DFT results

Experimentally, Mg2C3 (Pnnm) has a formation enthalpy of 79.5 kJ/mol (298 K). alpha-Mg2C3 was studied in rev-vdW-DF2, where its formation energy from the elements equals 0.26 eV atom⁻¹. Zn4AsPN6 (space group Cm, no. 8) was studied in vdW-DF-cx (remark: doubtful: it includes the strain energy of another functional's geometry), where its formation energy from the elements equals -0.25 eV atom⁻¹. ZrSiC2 (space group Pmn2_1, no. 31) was studied in r2SCAN+SOC (remark: doubtful: it includes the strain energy of another functional's geometry), where its formation energy from the elements equals -0.29 eV atom⁻¹. Sn7STe6 (space group R-3m, no. 166) was studied in DFT (PBEsol), where its formation energy from the elements equals -0.31 eV atom⁻¹. Within DFT (LDA), CuAl4GaO8 (space group R3m, no. 160) is found to have a formation energy from the elements of -2.75 eV atom⁻¹. RhIn2 (space group I4/mcm, no. 140) was studied in SevenNet-0 (machine-learned potential), where its formation energy from the elements equals -0.39 eV atom⁻¹. Within DFT (PBEsol), Pd3TeS3Se2 (space group Cm) is found to have a formation energy from the elements of -0.31 eV atom⁻¹. Cd2GeSiAs2P2 (space group C2) was studied in r2SCAN+SOC, where its formation energy from the elements equals -0.20 eV atom⁻¹.